{"compound": "Pt9AuGa2", "space_group": "P4/mmm", "method": "DFT (r2SCAN)", "absorptive part of the interband relative permittivity at 3 eV": 13, "absorptive part of the interband relative permittivity at 5 eV": 5.8}
{"compound": "Sc6CN2", "space_group": "C2/m", "method": "DFT (r2SCAN)", "absorptive part of the interband relative permittivity at 0.5 eV": 19, "absorptive part of the interband relative permittivity at 0.75 eV": 13, "absorptive part of the interband relative permittivity at 1 eV": 14, "absorptive part of the interband relative permittivity at 1.25 eV": 19, "absorptive part of the interband relative permittivity at 1.5 eV": 15, "absorptive part of the interband relative permittivity at 2 eV": 8.7}
{"compound": "SrAgBi", "space_group": "P63/mmc", "method": "r²SCAN+rVV10", "absorptive part of the interband relative permittivity at 3 eV": 13, "absorptive part of the interband relative permittivity at 5 eV": 6.8}
{"compound": "BiMgBaSb", "space_group": "I4/mmm", "method": "r²SCAN+rVV10", "absorptive part of the interband relative permittivity at 3 eV": 13, "absorptive part of the interband relative permittivity at 5 eV": 8.2}
{"compound": "Al5RuY", "space_group": "P4/mmm", "method": "DFT (r2SCAN)", "absorptive part of the interband relative permittivity at 0.5 eV": 62, "absorptive part of the interband relative permittivity at 0.75 eV": 27, "absorptive part of the interband relative permittivity at 1 eV": 19, "absorptive part of the interband relative permittivity at 1.25 eV": 17, "absorptive part of the interband relative permittivity at 1.5 eV": 23, "absorptive part of the interband relative permittivity at 2 eV": 16}
{"compound": "Ga2Pd3", "space_group": "R-3m", "method": "DFT (r2SCAN)", "absorptive part of the interband relative permittivity at 0.5 eV": 25, "absorptive part of the interband relative permittivity at 0.75 eV": 29, "absorptive part of the interband relative permittivity at 1 eV": 26, "absorptive part of the interband relative permittivity at 1.25 eV": 29, "absorptive part of the interband relative permittivity at 1.5 eV": 22, "absorptive part of the interband relative permittivity at 2 eV": 12}
{"compound": "La5Cu4AuAl15", "space_group": "I4mm", "method": "DFT (r2SCAN)", "absorptive part of the interband relative permittivity at 3 eV": 17, "absorptive part of the interband relative permittivity at 5 eV": 9.1}
{"compound": "Chevrel-phase Mo6SmS8", "method": "DFT (r2SCAN)", "absorptive part of the interband relative permittivity at 0.5 eV": 7.1, "absorptive part of the interband relative permittivity at 0.75 eV": 3.0, "absorptive part of the interband relative permittivity at 1 eV": 2.3, "absorptive part of the interband relative permittivity at 1.25 eV": 1.6, "absorptive part of the interband relative permittivity at 1.5 eV": 5.3, "absorptive part of the interband relative permittivity at 2 eV": 14}
{"compound": "Ag12Sr", "space_group": "I4/mmm", "method": "DFT (r2SCAN)", "absorptive part of the interband relative permittivity at 0.5 eV": 97, "absorptive part of the interband relative permittivity at 0.75 eV": 63, "absorptive part of the interband relative permittivity at 1 eV": 38, "absorptive part of the interband relative permittivity at 1.25 eV": 16, "absorptive part of the interband relative permittivity at 1.5 eV": 9.6, "absorptive part of the interband relative permittivity at 2 eV": 4.1}
{"compound": "Rh2Mg3", "space_group": "I4/mmm", "method": "DFT (r2SCAN)", "absorptive part of the interband relative permittivity at 0.5 eV": 30, "absorptive part of the interband relative permittivity at 0.75 eV": 30, "absorptive part of the interband relative permittivity at 1 eV": 18, "absorptive part of the interband relative permittivity at 1.25 eV": 18, "absorptive part of the interband relative permittivity at 1.5 eV": 21, "absorptive part of the interband relative permittivity at 2 eV": 12}
{"compound": "ScYCTe", "space_group": "P-6m2", "method": "DFT (r2SCAN)", "absorptive part of the interband relative permittivity at 0.5 eV": 4.5, "absorptive part of the interband relative permittivity at 0.75 eV": 1.0, "absorptive part of the interband relative permittivity at 1 eV": 5.8, "absorptive part of the interband relative permittivity at 1.25 eV": 7.6, "absorptive part of the interband relative permittivity at 1.5 eV": 9.6, "absorptive part of the interband relative permittivity at 2 eV": 11}
{"compound": "PdIrCa4", "space_group": "C2/c", "method": "DFT (r2SCAN)", "absorptive part of the interband relative permittivity at 3 eV": 7.3, "absorptive part of the interband relative permittivity at 5 eV": 4.5}